(001)-oriented C₁₆H₂₆Cu₂N₄O₁₂ surface [#2], terminated by H (out of H₂O), with CN and CH₃ beneath, from the bulk band edges
functional: r2SCAN+rVV10
ionization potential (IP): 5.59 eV